Compound, Space group, Functional, Remark, Formation energy [eV per atom]
cesium lead zinc sulfide (Cs2PbZn2S4), "C2/m, #12", HSE, -, -0.99
NiCu6, C2/m, GGA-PBEsol, -, 0.00
Au-Ag-In compound AuAgIn, "P4/nmm, #129", DFT-LDA, doubtful: it includes the strain energy of another functional's geometry, -0.08
Li-Sr-Bi compound LiSrBi, "P4/nmm, #129", PET-OMAD-S (machine-learned potential), -, -0.87
As2 La3 S1, "Immm, #71", r2SCAN+SOC, -, -2.09
yttrium silver sulfide (YAgS2), "P2/m, #10", DFT-LDA, doubtful: it includes the strain energy of another functional's geometry, -1.44
Pb4Se3Te, Imm2, GGA-PBEsol, -, -0.48
Ca8 N4 P1, "F-43m, #216", vdW-DF-C09, doubtful: it includes the strain energy of another functional's geometry, -1.11
Ge1 Pb3 Se4, "C2/m, #12", DFT-LDA, doubtful: it includes the strain energy of another functional's geometry, -0.25
aluminum carbide (Al2C), "P-3m1, #164", OFR2, doubtful: it includes the strain energy of another functional's geometry, -0.06
B3N2P, I-4m2, r²SCAN, -, -0.55
niobium tungsten chromium carbide (Nb2WCrC2), "P4mm, #99", PET-OMat-S (machine-learned potential), -, -0.34
copper silver zinc oxide (CuAg5ZnO8), "Immm, #71", DFT-LDA, doubtful: it includes the strain energy of another functional's geometry, -0.56
calcium scandium copper oxide (Ca2ScCuO6), "Fm-3m, #225", SevenNet-0 (machine-learned potential), -, -2.06
Ba-Zn compound Ba2Zn, "I4/mmm, #139", r2SCAN+SOC, doubtful: it includes the strain energy of another functional's geometry, -0.15
Cd1 O3 Sb1, "R3, #146", HSE, -, -1.17
strontium lanthanum oxide (SrLaO4), "C2/m, #12", optB88-vdW, -, -2.72
SnGe3STe3, Pm, SG4, -, -0.16
Sc-Pd-Au compound Sc2Pd3Au4, "C2/m, #12", PET-MAD-S 1.6 (machine-learned potential), -, -0.71
Cs4 O5 Sb2, "Cm, #8", optB88-vdW, -, -1.73
orthorhombic perovskite calcium ruthenium trioxide, -, r²SCAN, -, -2.08
indium gallium aluminum arsenide (In3Ga2AlAs6), "C2, #5", TM, doubtful: it includes the strain energy of another functional's geometry, -0.24
Y-Pd-Ni compound Y4PdNi, "C2/c, #15", HSE, doubtful: it includes the strain energy of another functional's geometry, -0.44
Sn2SSe3, P2/m, vdW-DF-C09, doubtful: it includes the strain energy of another functional's geometry, -0.43